DFT results

W substituting for Si at the coincidence interface of tetragonal WSi2(110) with Ta-terminated WC-type TaN(0001), one antisite atom per 0.71 nm², matched at 4:9 surface cells, rotated by 0.2°, TaN strained by 3.1% and 2.3% / r2SCAN (remark: not checked against measurements; an idealized interface, with no sites tried inside the TaN; the host has moments that may be an artifact; the conductor would break within itself first) / free-surface segregation energy from a substitutional site in bulk WSi2 (negative if bound) (antisite atom on the TaN fracture surface) -1.03 eV